ωB97M-V/SMD//B3LYP-D4 run on the aqueous cleavage of the Si-Si bond of Si(SiH3)F2-SiH3 (a cluster model of silicon) by F⁻, 4 further explicit waters, etchant at 1 mol/L, associative path (remark: this method missed its lab check; no saddle was found, so a constrained structure stands in for it) finished: electronic energy of the Si–F bond-forming first transition state with respect to the separated reactants = -36.7 kJ mol⁻¹, ΔE‡_elec (separated reactants → TS2, Si–Si bond rupture) = -18.2 kJ mol⁻¹
ωB97M-V/SMD//B3LYP-D4 run on the aqueous cleavage of the Sn-O bond of SnF3-OSn(OH)3 (a cluster model of SnO2) by H3PO4, 3 further explicit waters, etchant at 1 mol/L, a path on which the metal first binds the new group (remark: this method missed its lab check; no saddle was found, so a constrained structure stands in for it; includes the metal's uptake of water; the metal may hold too few waters; forms with a further bridge, which can be much lower, were left out) finished: electronic energy of the Sn–O bond-forming first transition state with respect to the separated reactants = -209.0 kJ mol⁻¹, ΔE_elec of the Sn–O bond-breaking transition state TS2 vs. separated reactants = -214.4 kJ mol⁻¹
ωB97M-V/SMD//B3LYP-D4 run on Zr(OH)₃-NHZr(OH)₃ + H₂O₂ reaction (aq, Zr–N cleavage, O–O retained, cluster model of oxidized Zr nitride surface), with 3 extra explicit water molecules and 1 M etchant, route where the new group first attaches to the metal (remark: this method missed its lab check; includes the metal's uptake of water; the metal may hold too few waters; forms with a further bridge, which can be much lower, were left out) finished: electronic energy of the Zr–O bond-forming first transition state with respect to the separated reactants = -191.5 kJ mol⁻¹, Eel(TS2, H transfer) − Eel(separated reactants) = -190.1 kJ mol⁻¹, electronic energy of TS3 (H transfer) relative to the separated reactants = -223.1 kJ mol⁻¹
ωB97M-V/SMD//B3LYP-D4 run on Si-O bond cleavage of the [Si(OH)₃-OAl(OH)₃]⁻ cluster (model of Al silicate) by H₃PO₄ (aq), 1 M etchant, 3 more waters treated explicitly, associative channel (remark: this method missed its lab check; includes the metal's uptake of water; the metal may hold too few waters; forms with a further bridge, which can be much lower, were left out) finished: electronic energy of the Si–O bond-forming first transition state with respect to the separated reactants = -55.6 kJ mol⁻¹, electronic energy of adduct IM1 with respect to the separated reactants = -57.7 kJ mol⁻¹
ωB97M-V/SMD//B3LYP-D4 run on the aqueous cleavage of the Ta-O bond of TaO(OH)2-OTaO(OH)2 (a cluster model of Ta2O5) by H2O2 (keeping its O-O bond), 3 further explicit waters, etchant at 1 mol/L, a path on which the metal first binds the new group (remark: this method missed its lab check; includes the metal's uptake of water; the metal may hold too few waters; forms with a further bridge, which can be much lower, were left out) finished: electronic energy of the Ta–O bond-forming first transition state with respect to the separated reactants = -135.6 kJ mol⁻¹, ΔEel(INT1, bond intact, new non-aqua ligand on the metal) vs. separated reactants = -153.7 kJ mol⁻¹, Eel(TS2, H transfer) − Eel(separated reactants) = -147.4 kJ mol⁻¹, electronic energy of IM2 (uncleaved, with a new non-water group attached to the metal) relative to the sum of the isolated reactant energies = -153.9 kJ mol⁻¹, electronic energy of TS3 (2 H transfers) relative to the separated reactants = -126.1 kJ mol⁻¹
ωB97M-V/SMD//B3LYP-D4 run on the aqueous cleavage of the Si-O bond of Si-OH at a corner of the cage Si4O6, whose other corners bear H (a cluster model of SiO2) by H3PO4, 3 further explicit waters, etchant at 1 mol/L, associative path (remark: this method missed its lab check) finished: electronic energy of the Si–O bond-forming first transition state with respect to the separated reactants = -28.3 kJ mol⁻¹, electronic energy of adduct IM1 with respect to the separated reactants = -33.6 kJ mol⁻¹
ωB97M-V/SMD//B3LYP-D4 run on the aqueous oxidation of the In-As bond of In(OH)2(H2O)-AsH2 (a cluster model of InAs) by H2O2 with H3O⁺, 3 further explicit waters, etchant at 1 mol/L, its parts already together, multistep oxidation (remark: this method missed its lab check; probably too high, as this functional overestimates saddles with a long O-O bond; includes the metal's uptake of water; the metal may hold too few waters) finished: electronic energy of the first transition state relative to the separated reactants (As-O forms and O-O breaks) = 5.3 kJ/mol
ωB97M-V/SMD//B3LYP-D4 run on breaking of the Si-O bond in a cluster model of SiO₂, SiF₃-OSi(OH)₃, on reaction with HF₂⁻ in the aqueous phase, 1 M etchant, 2 more waters treated explicitly, associative channel (remark: this method missed its lab check; the vibrations don't confirm a saddle) finished: electronic energy of the Si–F bond-forming first transition state with respect to the separated reactants = -52.8 kJ mol⁻¹
ωB97M-V/SMD//B3LYP-D4 run on the aqueous cleavage of the Ge-O bond of GeH2(GeH3)-OH (a cluster model of germanium) by HF, 3 further explicit waters, etchant at 1 mol/L, associative path (remark: this method missed its lab check) finished: electronic energy of the first transition structure (Ge–F formation accompanied by 4 H transfers) measured from the reactants at infinite separation = 13.3 kJ mol⁻¹